Si with 4 Si atom(s) removed and 2 C atom(s) added (charge state −2, configuration 059291)
functional: PBEsol
energy from the start: -2.12 eV